Calculated properties

Q: What does DFT-PBEsol give for Si$_{3}$Sb$_{4}$ (P6$_{3}$/m)?
A: The energy of formation is 0.4 eV per atom.

Task: estimate the DFT-PBEsol result for BaSr3H6Br2 (Cm).
Answer: bulk modulus 37 GPa

Task: estimate the DFT-PBEsol result for OsTiTe (F$\bar{4}$3m) (remark: doubtful).
Answer: static permittivity 31

Task: estimate the PET-OMat-S (machine-learned potential) result for Pd$_{5}$MgTe (P4/mmm).
Answer: lowest optical phonon at the zone centre (negative if imaginary) 86.68 cm⁻¹

Q: What does DFT-HSE06 give for SrN$_{2}$ (I4/mmm)?
A: The density of states within about 0.2 eV of the Fermi level is 0.385 states/eV per atom and the mean Fermi velocity is 6.487 10⁵ m/s.

Q: What does SevenNet-l3i5 (machine-learned potential) give for PdPt$_{2}$Cr (P4/mmm)?
A: The highest zone-centre vibration of the computed cell is 235.1 cm⁻¹.

Task: estimate the MACE-MPA-0 (machine-learned potential) result for Ag2MnSiS3Se (Cm).
Answer: volume 23 Å³ per atom

Q: What does PET-MAD-S 1.6 (machine-learned potential) give for CuSc$_{3}$Y$_{3}$Si$_{2}$ (P$\bar{6}$2m)?
A: The bulk modulus is 69 GPa.